First-principles data

Compound & Case & Functional & Remark & Dissolution energy with respect to a free Ag atom [eV] \\
\hline
excess Ag atom in non-crystalline Na$_2$Si$_2$O$_5$ & total charge +2, E$_F$ halfway between the band edges, sample mean over cells with the metal at each cell's lowest-energy site & DD-PBE0 on r2SCAN geometries & not checked against measurements; a learned potential made the glass & 0.78 \\